DFT results

Within rev-vdW-DF2, an ordered monolayer of the thiol C10H5F17S (R-SH → RS* + H*, R = 1H,1H,2H,2H-perfluorodecyl, H* on a surface anion) on uncoated beta-Ga2O3(010) (1.46 molecules per nm², 1 per cell) (remark: this kind of calculation missed its lab check; such changes were mostly too negative) is found to have a ΔWF upon coating (vacuum-level offset, band bending not included) of -0.93 eV.

Within r2SCAN+rVV10, the reaction BCl3(g) → BCl2* + Cl* (dissociative adsorption) at the two atoms of one dimer (bare Ge and bare Ge) on 2×1-reconstructed Ge(001), otherwise Cl-terminated (2.56 nm² cell) (remark: not checked against measurements) is found to have a binding energy before reaction (negative if bound) of -0.56 eV and a reaction energy relative to the separated reactants of -1.22 eV.

Within HSE06 on r2SCAN geometries, 3C-SiC:Se (F-43m, 1.56% of C sites, [Se] = 7.6×10²⁰ cm⁻³) (periodic array of neutral dopants, at the undoped r2SCAN lattice, no spin-orbit coupling) (remark: this method missed its lab check) is found to have a calculated carrier-induced bandgap shift at matched electron density (undoped host, uniform neutralising background) of -0.058 eV, an electron optical effective mass (undoped host, same electron concentration, jellium background) of 0.357 m₀ and a Drude plasma frequency of the pristine host with the same electron concentration and a uniform compensating background of 2.41 eV.

a perfect crystal of C11b WSi2 (pulled normal to (112) at 0 K with the lateral lattice held and no shear, in its smallest cell, which allows no slip, tension positive) was studied in RPBE, where its axial stress at an applied strain of 0% equals 0.1 GPa, its axial stress at an applied strain of 3% equals 12.4 GPa, its axial stress at an applied strain of 6% equals 21.4 GPa, its axial stress at an applied strain of 9% equals 27.7 GPa, its axial stress at an applied strain of 12% equals 31.3 GPa and its axial stress at an applied strain of 15% equals 32.5 GPa.